DFT results

r2SCAN + SOC predicts that hole carriers in nadorite (PbSbO2Cl) has a thermopower at room temperature for a doping level of 1e+18 cm⁻³ of 610 uV/K, a thermopower at room temperature for a doping level of 1e+19 cm⁻³ of 412 uV/K, a thermopower at room temperature for a doping level of 1e+20 cm⁻³ of 216 uV/K and a thermopower at room temperature for a doping level of 1e+21 cm⁻³ of 58 uV/K.
HSE06 + SOC gives CB electrons in BaIn2F8 [C2/m] a thermopower at room temperature for a doping level of 1e+18 cm⁻³ of -399 uV/K, a thermopower at room temperature for a doping level of 1e+19 cm⁻³ of -208 uV/K and a thermopower at room temperature for a doping level of 1e+20 cm⁻³ of -66 uV/K.